First-principles data

compound & symmetry & system & method & remark & result \\
\hline
nitrided SiO2 on Si(110) & - & Si atom (bonded to 4 O at 1.60 to 1.63 Å; 2.4 Å into the amorphous SiO2 from the interface) in a stack & r2SCAN ΔSCF on HSE06 geometries & atoms' shifts narrowly missed their lab check; one small model of the interface; the frozen core made Si's shifts 12% too large in test molecules; includes this model's interface dipole & Si 2p XPS peak shift towards higher binding energy from the average position inside the elemental silicon 3.59 eV \\
the gas-phase reaction BH2(NEt2) → BH(NEt2) + H & - & - & a collision-limit estimate on CCSD(T)//PBE0-D3(BJ) & not checked against measurements & upper bound on log10(k∞/s⁻¹) at 200 °C -31.8; upper bound on log10(k∞/s⁻¹) at 300 °C -23.2; upper bound on log10(k∞/s⁻¹) at 400 °C -17.2 \\
hydrogen-terminated AlN(000-1) surface & - & reaction In(CH3)3(g) + H* → In(CH3)2* + CH4(g) (exchange with a surface group; the molecule's C atom bonds to the surface group's H atom, and the rest of the molecule stays on the surface) at a surface N atom, 75% H coverage of the top-layer atoms, lateral cell area 1.00 nm² & rev-vdW-DF2//r2SCAN+rVV10 & not checked against measurements & adsorption energy before reaction (negative if bound) -1.52 eV; reaction energy from separated reactants to separated products -1.19 eV; reaction energy from separated reactants to adsorbed products, before desorption -1.37 eV; energy cost of desorbing the gaseous product from the surface 0.18 eV \\
LiNbO3-type LiTaO3 & - & substitutional boron on the oxygen site & r2SCAN meta-GGA & - & B–O nearest-neighbour bond length for charge +5 1.37 angstrom; off-centre displacement of the B atom at charge +5 1.55 angstrom; B–O nearest-neighbour bond length for charge +3 1.38 angstrom; off-centre displacement of the B atom at charge +3 1.69 angstrom \\
w-AlN(0001) capacitor (Pt(110) electrodes, shorted, V = 0) & - & thickness = 8 cation planes, misfit strain applied to the fcc Pt electrodes, abrupt interfaces and a single domain assumed & PBEsol on r2SCAN+rVV10 geometries & the same calculation in r2SCAN+rVV10 missed its lab check; an electrode reconstructed; includes any change in the interface's bonding & ΔΦB for electrons (P away from electrode − P toward electrode) 0.14 eV \\
a-In–Ga–Zn–O with cation ratio In:Ga:Zn = 1:1:4 & - & Zn atom (bonded to 5 O; 3.84 Å from the defect) at an O vacancy holding two H (charge +2; as one H on metal and a hydroxyl; the missing O was bonded to 2 Ga and 1 Zn; nearest metals Ga at 1.8 Å, Zn at 1.9 Å, Ga at 2.0 Å, Ga at 3.2 Å and Ga at 3.4 Å) & r2SCAN meta-GGA & such values missed their lab check; a learned potential made the glass; the sign means little, as η is near 1 & nuclear quadrupole coupling constant C_Q of ⁶⁷Zn -28.8 MHz; asymmetry ηQ of the quadrupole coupling tensor 0.94 \\
ZnF2(110) with one added ZnF2 unit & - & reaction Zn* + F* + Sn(acac)2(g) → Zn(acac)* + SnF(acac)(g) at the added Zn atom (originally bonded to 5 F), surface area of 1.65 nm² per cell & ωB97M-V//r2SCAN+rVV10 & not checked against measurements & reaction energy of the ligand's uptake -1.13 eV \\
gaseous MoCl3(OMe)⁻ & - & quartet, anion of: trichloro(methoxo)molybdenum & PBE0-D3(BJ)//ωB97X-D3(BJ) & the doublet is spin-contaminated, so the true gap may differ much & electronic spin-state splitting E_doublet − E_quartet 0.51 eV \\
Pd5AgP & P4/mmm, No. 123 & r2SCAN-relaxed structure & r2SCAN + Boltzmann transport with a constant mean free path & this method missed its lab check; the bands' parts of the mean Hall coefficient nearly cancel, so unequal scattering could change even its sign & 295 K Hall concentration (unsigned, from the mean Hall coefficient) 3.80 ×10²² cm⁻³; Hall-effect mobility at 295 K per nm of carrier mean free path 1.26 cm²/(V s) \\
gas-phase reaction Zn(tBu)Cl → ZnCl + tBu & - & - & a collision-limit estimate on r2SCAN-D4//PBE0-D3(BJ) & not checked against measurements & upper bound on log10(k∞/s⁻¹) at 200 °C -6.2; upper bound on log10(k∞/s⁻¹) at 300 °C -1.7; upper bound on log10(k∞/s⁻¹) at 400 °C 1.4 \\
Br atom elimination from SbOBr upon gas-phase electron capture to leave the SbO⁻ anion & - & - & B2GP-PLYP-D3(BJ)//ωB97X-D3(BJ) & not checked against measurements & thermochemical onset at 0 K 1.41 eV \\
α-ThSi2-type LaSi2 & - & single-crystalline, specularity parameter p = 0, average over crystal orientations & r2SCAN with spin–orbit coupling + a Boltzmann size-effect model & not checked against measurements; its bulk resistivity comes from a calculation that missed its lab check & square-wire resistivity at 295 K and 5 nm linewidth 51.9 μΩ cm; square-wire resistivity at 295 K and 10 nm linewidth 37.1 μΩ cm; square-wire resistivity at 295 K and 20 nm linewidth 29.7 μΩ cm; square-wire resistivity at 295 K and 50 nm linewidth 25.5 μΩ cm \\
a free-standing (110) film of 6 cation layers cut from tetragonal (P42/nmc) HfO2 & - & indexed on a 3.6 × 3.6 × 5.2 Å cell, with 2 NH3 taken up on each face per 26 Å² cell & r2SCAN+rVV10 & not checked against measurements; the film left that phase as it relaxed, and what it became depends on the search; the phase may yet survive in DFT & mean cation Bader charge QB in cation layer 1 from the surface, averaged over the upper and lower faces 2.62 e; mean cation Bader charge QB in cation layer 2 from the surface, averaged over the upper and lower faces 2.65 e; mean cation Bader charge QB in cation layer 3 from the surface, averaged over the upper and lower faces 2.65 e \\
gas-phase dissociative electron attachment e⁻ + Mo(iPrCp)2H → Mo(iPrCp)H + iPrCp⁻ & - & - & B2GP-PLYP-D3(BJ)//ωB97X-D3(BJ) & not checked against measurements; a ground state's spin is unsure & thermochemical onset at 0 K 3.53 eV \\
P63mc 4H-SiC with 1.56% substitution of C by P (7.6×10²⁰ cm⁻³) & - & neutral dopant in a periodic supercell, hexagonal site with 4 Si neighbors, undoped r2SCAN lattice parameters, 3m site symmetry, without SOC & r2SCAN meta-GGA & the same calculation in HSE06 missed its lab check; another form is close in energy, and other methods may prefer it & computed ΔEg (undoped host, same electron density, jellium background) -0.006 eV; electron optical effective mass (undoped host, same electron concentration, jellium background) 0.420 m₀; unscreened ωp of the jellium-compensated pristine host at equal electron concentration 1.58 eV \\
gas-phase dissociative electron attachment e⁻ + SnH3(OMe) → SnH3 + OCH3⁻ & - & - & r2SCAN-D4//ωB97X-D3(BJ) & not checked against measurements & thermochemical onset at 0 K 1.64 eV \\